Simulation summary

According to GGA-PBE, PbNb2O6 [R3] (-1% biaxial strain in the (0001) plane) (remark: doubtful) has a mean electron effective mass of 4.91 m_e. According to optB88-vdW, B<sub>4</sub>AlSb<sub>5</sub> [Imm2, #44] (remark: doubtful: the gap is so narrow that the bands may be inverted) has a mean electron effective mass of 0.31 m_e. According to LDA, Mo<sub>4</sub>SSe<sub>7</sub> [Cm, #8] (remark: doubtful) has a mean electron effective mass of 0.53 m_e. At the rev-vdW-DF2 level, Cd2Zn2S3Se [P3m1] shows a mean electron effective mass of 0.11 m_e. At the GGA-PBE level, CdInAlO<sub>4</sub> [R3m, #160] (uniaxially strained by +2% along [0001], zero transverse strain) (remark: doubtful: the differences between the cells may be largely numerical noise or rounding) shows a mean electron effective mass of 0.20 m_e. At the GGA-PBEsol level, NaLi<sub>3</sub>H<sub>4</sub> [Pmmm, #47] (-1.5% (100) biaxial strain) (remark: doubtful) shows a mean electron effective mass of 0.35 m_e. At the GGA-PBE level, Zn<sub>4</sub>S<sub>3</sub>Se [R3m, #160] shows a mean electron effective mass of 0.15 m_e. According to AM05, Ge3N4 [P31c] has a mean electron effective mass of 0.24 m_e. According to GGA-PBEsol, CaSrZr<sub>2</sub>O<sub>6</sub> [Amm2, #38] has a mean electron effective mass of 0.88 m_e. According to LDA, Al<sub>2</sub>B<sub>2</sub>N<sub>3</sub>P [Pmm2, #25] has a mean electron effective mass of 0.34 m_e. According to GGA-PBE, Sn2SiGe7C10 [C2] (+1.5% shear strain between [100] and [001]) has a mean electron effective mass of 0.34 m_e. At the GGA-PBEsol level, Sc<sub>2</sub>InAlN<sub>4</sub> [P2/m, #10] (shear strain of +3.6% between the [100] and [010] directions) (remark: doubtful) shows a mean electron effective mass of 0.50 m_e. According to mBJ, cubic perovskite MgTiO<sub>3</sub> (remark: doubtful) has a mean electron effective mass of 0.75 m_e. At the GGA-PBEsol level, Li<sub>2</sub>Sr<sub>6</sub>SbAsO<sub>12</sub> [R-3, #148] (-1.6% (11-20) biaxial strain) shows a mean electron effective mass of 0.44 m_e. At the PBE+D3(BJ) level, Sn<sub>2</sub>SSe<sub>3</sub> [P3m1, #156] (-0.75% (0001) biaxial strain) shows a mean electron effective mass of 0.29 m_e. At the GGA-PBEsol level, InSc<sub>2</sub>N<sub>3</sub> [Cmc2<sub>1</sub>, #36] (using the InGa<sub>2</sub>N<sub>3</sub> cell parameters) shows a mean electron effective mass of 0.54 m_e.